Computed values

PBEsol gives Ca2TaO4 (I4/mmm) an average DOS within approximately ±0.2 eV of the Fermi level of 0.343 states/eV per atom. PET-OMat-S (machine-learned potential) predicts that TiS2 (C2/m) (remark: doubtful: it includes the strain energy of another functional's geometry) has an E_f of -1.12 eV atom⁻¹. Measurements on TiS2 (hexagonal, P-3m1) find a formation enthalpy of -407.1 kJ/mol (298 K). r²SCAN+D4 predicts that Li4CdN2 (C2/m) (+2.4% equibiaxial strain in (0001)) has an effective mass of electrons of 0.62 mₑ. LAK predicts that GeCPb6 (Cmm2) (remark: doubtful) has an average DOS within approximately ±0.2 eV of the Fermi level of 0.293 states/eV per atom. rVV10+U gives Y2ZnSi (P4/mmm) (remark: doubtful) an average DOS within approximately ±0.2 eV of the Fermi level of 0.470 states/eV per atom. PBEsol predicts that La2AlTe (R-3m) (remark: without LO-TO splitting) has a highest-frequency Γ mode without LO–TO splitting of 245 cm⁻¹. rigid-ion Morse (force field) predicts that tetragonal CaTiO3 perovskite ([001] axis strained uniaxially by -1.5%) has an energy difference ΔE with respect to the unstrained lattice of 1.857 meV/atom and an axial stress under uniaxial loading (tensile positive) of -3.577 GPa. SevenNet-0 (machine-learned potential) gives CoNiCu (P3m1) an E_f of 0.08 eV atom⁻¹. r²SCAN-L gives BaAu (Pnma) (uniaxial ε_[010] = +1.5%, ε⊥ = 0) an average DOS within approximately ±0.2 eV of the Fermi level of 0.655 states/eV per atom. MACE-MPA-0 (machine-learned potential) predicts that Lu2TaN3O (Immm) has a lowest ω_opt(Γ) (< 0 if imaginary) of -217.7 cm⁻¹. PET-MAD-S 1.6 (machine-learned potential) predicts that TiTa2Mo (Fm-3m) has a volume of 17.1 Å^3/atom. r²SCAN predicts that tetragonal SrCuO2 (external pressure of 8 GPa) has a volume of 12.4 Å^3/atom.